DFT results

BeMnS2 [I-42d] (at 4.5 GPa) was studied in LAK, where its average volume per atom equals 17.2 Å³ per atom.
Sc<sub>2</sub>FeIn [P4/mmm, tetragonal] was studied in r2SCAN, where its near-Fermi-level density of states (DOS, window half-width ≈ 0.2 eV) equals 0.339 states/eV per atom and its mean Fermi velocity ⟨v<sub>F</sub>⟩ equals 4.885 10⁵ m/s.